Computed values

## Hf2Zr3Se7Te3 (P1), Sb_Se (site 4 of 7), 1 in 14
PET-OMat-S (machine-learned potential) results
remark: doubtful: it includes the strain energy of another functional's geometry
substitutional energy: 2.28 eV

## Cu2CrSe4 (P-42m), vanadium on the Cr site, 1 in 4
PET-OMat-S (machine-learned potential) results
remark: doubtful: it includes the strain energy of another functional's geometry
substitutional energy: -1.06 eV

## CoSi4 (I4/mmm), Zn_Co, 1 in 5
DFT-r2SCAN results
substitutional energy: 3.87 eV

## C11b Cr2Al (I4/mmm), Ga_Al, 1 in 9
DFT-PBEsol results
substitutional energy: 0.16 eV

## GeS2 (I-42d), C_Ge, 1 in 10
DFT-HSE06 results
remark: doubtful: it includes the strain energy of another functional's geometry
substitutional energy: 3.09 eV

## kesterite-type Cu2ZnSnSe4, Te_Cu (site 1 of 2), 1 in 8
DFT-HSE06 results
remark: doubtful: it includes the strain energy of another functional's geometry
substitutional energy: 2.87 eV

## Y2ZrO5 (C2/c), Cl substituting for O (site 3 of 3), 1 in 20
DFT-PBEsol results
substitutional energy: 4.10 eV

## MgGa2SnAs4 (I-42m), Tl_Ga, 1 in 8
PET-OMat-S (machine-learned potential) results
substitutional energy: 0.92 eV